Calculated properties

Hf2WPt (space group Cmmm, no. 65) by DFT (PBEsol) => θ_D from elastic constants 259.5 K
FeCo3N4 (space group P-43m, no. 215) by PET-OMat-S (machine-learned potential) => θ_D from elastic constants 399.7 K
Cu3Sc2InO6 (space group C2/m, no. 12) by r2SCAN meta-GGA => θ_D from elastic constants 412.2 K
ZrTiGe2O8 (space group I-4, no. 82) by r2SCAN meta-GGA => θ_D from elastic constants 584.3 K
AlSiO3 (space group P-31m, no. 162) by DFT (PBEsol) => θ_D from elastic constants 795.6 K
Ca2Mg2Ag3Au5In4 (space group Cm, no. 8) by PET-OMat-S (machine-learned potential) => θ_D from elastic constants 156.2 K
NbFeP (space group Pnma, no. 62) by r2SCAN meta-GGA => θ_D from elastic constants 621.5 K
BaMgGe (space group Pnma) by DFT (PBEsol) => θ_D from elastic constants 246.2 K